First-principles data

## 4H-SiC, complex formed by substitutional Mg on the Si site and H at an interstitial site, 4H polytype, charge 0, spin 1/2, on the quasi-cubic site of Si, about C1 symmetry, nucleus: Mg with 1 H at 1.75 Å and 5 C at 2.00 to 2.60 Å, part of the defect, 2.07 Å from the atom with the most spin
PBEsol on HSE06 geometries results
spin-up minus spin-down electron count in the atom's Voronoi cell: 0.041 electrons

## diamond cubic Si in Fd-3m, Sb on Si's site next to a vacancy of Si, charge -2, spin 1/2, about D3d symmetry, nucleus: Si with 4 Si at 2.34 to 2.37 Å, 2.34 Å from the atom with the most spin, mean of 12 alike
hybrid DFT (HSE06) results
remark: probably depends on the cell's size; sensitive to the k-mesh
spin-up minus spin-down electron count in the atom's Voronoi cell: 0.003 electrons
spin-up minus spin-down s occupation in the atom's PAW sphere: -0.001 electrons
p-orbital spin population in the atom's PAW sphere: -0.001 electrons
d-orbital spin population in the atom's PAW sphere: 0.001 electrons

## monoclinic HfO$_2$ in P2$_1$/c, substitutional Ta on the Hf site, charge 0, spin 1/2, about C1 symmetry, nucleus: Hf with 7 O at 2.04 to 2.24 Å, 3.42 Å from the atom with the most spin
DD-PBE0 on HSE06 geometries results
spin-up minus spin-down electron count in the atom's Voronoi cell: 0.009 electrons

## low quartz (SiO$_2$), Au at an interstitial site, charge 0, spin 1/2, about C1 symmetry, nucleus: Au with 4 O at 2.33 to 2.65 Å and 1 Si at 2.42 Å, part of the defect and with the most spin
hybrid DFT (HSE06) results
remark: this charge is never the stable one
spin-up minus spin-down electron count in the atom's Voronoi cell: 0.424 electrons
spin-up minus spin-down s occupation in the atom's PAW sphere: 0.353 electrons
p-orbital spin population in the atom's PAW sphere: 0.012 electrons
d-orbital spin population in the atom's PAW sphere: -0.020 electrons

## sinoite (Si$_2$N$_2$O), substitutional P on the Si site, charge 0, spin 1/2, about C1 symmetry, nucleus: P with 1 O at 1.69 Å and 3 N at 1.70 to 1.81 Å, part of the defect and with the most spin
PBEsol on HSE06 geometries results
remark: this charge is never the stable one
spin-up minus spin-down electron count in the atom's Voronoi cell: 0.432 electrons